First-principles data

| crystal | case | functional | average in-plane Young's modulus Y2D [N/m] |
|---|---|---|---|
| WS2 | nanosheet | DFT-PBEsol | 148.2 |
| ZrSSe | nanosheet | DFT-PBE | 66.23 |
| InTe | nanosheet | PET-MAD-S 1.6 (machine-learned potential) | 41.69 |
| GaS | nanosheet | DFT-PBEsol | 81.65 |